LDA gives the point defect Se_Hg× in MgHgSe2 (space group P3m1) (36-atom cell, μ_i = μ_i(pure element)) a formation energy of 1.83 eV. PBEsol predicts that the (001) surface of rock-salt AgCl (space group Fm-3m) (5.4 Å film) has a calculated band gap of 1.27 eV. Experiment gives bulk AgCl (rock salt, Fm-3m) a band gap of 3.25 eV (indirect). PBE+D3(BJ) predicts that a 2D sheet of TiSSe (space group P6_3mc) (3-layer stack) (remark: doubtful) has a work function of 5.49 eV. WC gives the point defect N_O in α-PbO2-type titanium dioxide (on 1 of 16 sublattice sites) a net spin moment of the cell of 1 μB and a largest spin moment on one atom of 0.264 μB. LDA predicts that the (10-11) surface of hexagonal-diamond Ge (space group P63/mmc) (10.9 Å film, hydrogen-capped) has an ionization potential of 4.06 eV. SCAN predicts that cubic perovskite BaMoO3 (space group Pm-3m) has a density of states within about 0.4 eV of the Fermi level of 0.414 states/eV per atom. PBE gives the (11-20) surface of HfZrN2 (space group P-6m2) (9.4 Å film) a work function of 3.81 eV. MACE-MPA-0 (machine-learned potential) predicts that the point defect Ta_Nb in copper niobium selenide (space group P-42m) (at a (001) biaxial strain of -3% (ordered structure's axes), site fraction 1/4) has a substitution energy of 0.02 eV. r²SCAN predicts that the (001) surface of MgMnGe (space group P4/nmm) (19.3 Å thick film) has a density of states within about 0.2 eV of the Fermi level of 0.514 states/eV per atom and a largest spin moment on one atom of 2.745 μB. PBE+D3(BJ) gives In9Al2GaTe3Se9 (space group P31m) a density of 5.351 g/cm³, a mean distance to the nearest neighbour of 2.636 Å, a lattice constant a of 6.967 Å, a lattice constant c of 16.61 Å, a mean distance from Ga to its 4 nearest neighbours of 2.607 Å and a mean distance from Al to its 4 nearest neighbours of 2.548 Å. PBE+D3(BJ) gives a 2D sheet of NbS2Cl2 (space group C2/m) (2-layer stack) an ionization potential of 5.54 eV. PBE predicts that Co2PtPd (space group Pmmm) has a volume of 13.4 Å³/atom. rev-vdW-DF2 predicts that rhombohedral CrCl3 (space group R-3) has an electron effective mass of 2.52 m_e. MACE-MPA-0+D3(BJ) (machine-learned potential) gives MgSn5O6 (space group Pm) a bulk modulus of 49 GPa. PET-OMAD-S (machine-learned potential) gives ZrTaC2 (space group P4/mmm) a volume of 11.7 Å³/atom. PBE predicts that the point defect V_Ga× (site 1 of 2) in ScGa2AlN4 (space group P3m1) (32-site supercell) has a mean outward shift of the defect site's first shell of neighbours of 0.229 Å and a largest shift of a host atom of 0.256 Å.